Simulation summary

the elementary step CH$_3$CH$_2$OH* → CH$_2$CH$_2$OH* + H* on F-covered Mo(110) with 10.7 preadsorbed F atoms per nm² (1.12 nm² cell) was studied in harmonic transition-state theory on optB88-vdW//rev-vdW-DF2 (remark: the same calculation in rev-vdW-DF2 missed its lab check on clean surfaces' barriers; the layer has a lower arrangement that the search missed; the layer rearranges into a higher form than its reference, and a lower one may exist; any barrier to entering the layer is left out), where its log₁₀ of the reaction probability per gas-surface collision at 300 °C, without blocking by the layer equals -1.9.
the surface reaction RhCl(PF3)2_ads → Rh(PF3)2_ads + Cl_ads on Rh(111) with 2.5 × 10¹⁴ cm⁻² of preadsorbed Cl (1.57 nm² cell) was studied in harmonic transition-state theory on RPBE//rev-vdW-DF2 (remark: may be too fast, as any rise to the separated fragments isn't counted), where its log₁₀ of the reaction probability per gas-surface collision at 300 °C, without blocking by the layer equals 0.0.
the elementary step CH$_3$CH$_2$OH* → CH$_3$CHOH* + H* on F-covered Ir(111) with 11.6 preadsorbed F atoms per nm² (1.03 nm² cell) was studied in harmonic transition-state theory on RPBE//rev-vdW-DF2 (remark: any barrier to entering the layer is left out), where its log₁₀ of the reaction probability per gas-surface collision at 300 °C, without blocking by the layer equals -3.3.
the reaction RuCp2* → Ru(cyclo[CCHCHCHCH])(Cp)* + H* on Ru(0001) precovered with 10.1 O per nm² (1.59 nm² cell) was studied in harmonic transition-state theory on RPBE//rev-vdW-DF2 (remark: the barrier may be too low, as DFT didn't follow the whole path; any barrier to entering the layer is left out; may be too fast, as any rise to the separated fragments isn't counted), where its log₁₀ of the reaction probability per gas-surface collision at 300 °C, without blocking by the layer equals -13.6.
Within harmonic transition-state theory on RPBE//rev-vdW-DF2, the reaction AlH(CH3)2* → Al(CH3)2* + H* on Al-terminated θ-CuAl2(001) precovered with 6.8 CH3 per nm² (1.46 nm² cell) (remark: the barrier may be too high, as the path starts above the reactants' lowest state; the surface itself rearranges; the layer rearranges into a higher form than its reference, and a lower one may exist) is found to have a log₁₀ of the reaction probability per gas-surface collision at 300 °C, without blocking by the layer of -17.5.
the reaction Ti(C6H6)2* → Ti(C6H6)* + C6H6* on Si-terminated C54-TiSi2(111) precovered with 17.6 Si per nm² (1.82 nm² cell) was studied in harmonic transition-state theory on RPBE//rev-vdW-DF2 (remark: the layer is metastable; DFT didn't follow the whole path), where its log10 γ at 300 °C, γ = reaction probability per gas-surface collision equals -11.3.